Computed values

| crystal | symmetry | system | method | remark | γ_surf [J/m^2] |
|---|---|---|---|---|---|
| Sc₂SnN(11-20) surface | R-3m | 8.2 Å thick film | SevenNet-l3i5 (machine-learned potential) | - | 0.98 |
| Ti₂Si(100) surface | I4/mcm | 12.2 Å thick film | DFT-PBEsol | - | 2.90 |
| Hf₂Au₃Cu(110) surface | P4mm | 7.4 Å thick film | DFT-PBEsol | - | 1.41 |
| Ca₃Zn₂Ge₄(010) surface | C2/m | 8.4 Å thick film | optB88-vdW | doubtful: it includes the strain energy of another functional's geometry | 0.88 |